Simulation summary

r2SCAN gives an In atom (bonded to 4 O; 2.81 Å from the defect) at interstitial H (charge +1; as a hydroxyl; nearest metals In at 2.6 Å, In at 2.6 Å, In at 2.8 Å, In at 2.8 Å and In at 3.5 Å) in In$_{2}$O$_{3}$ (amorphous) (remark: not checked against measurements; a learned potential made the glass; without the cell's charged background, about 0.2 eV higher per unit of positive charge; with the core hole its sign may differ) an initial-state indium 1s core-electron binding energy minus its mean value in the film without defects of -0.10 eV and an In 1s binding energy shift without final-state effects, relative to the same atom in the absence of the defect of 0.15 eV.
r2SCAN+rVV10 predicts that one Xe atom in amorphous SiN:H containing 20 at.% hydrogen (modeled as Si$_{44}$N$_{62}$H$_{26}$) (at the diffusion-path bottleneck for a single cell, surrounding ring of 7 Si and 7 N, nearest atom of the undisturbed glass 1.71 Å from the centre, closest gas–glass pair Xe–H at 2.51 Å) (remark: the glass is a bond-switching model; bonds of the glass change) has a length of the activated jump of 6.0 Å, a largest net host-atom displacement for the hop across the barrier of 1.3 Å, an activation energy for that single hop out of the shallower well (coarser computational settings) of 2.52 eV and a single-jump E$_{a}$ from the more stable side (coarser settings) of 3.09 eV.